Al₂Ru₃W (#123) (+2% biaxial (100) strain at constant perpendicular cell length) was studied in PET-OMat-S (machine-learned potential) (remark: without LO-TO splitting), where its ω_max(Γ) equals 330 cm^-1. AlNi2 (I4/mmm) was studied in HSE06 (remark: without LO-TO splitting), where its ω_max(Γ) equals 322 cm^-1.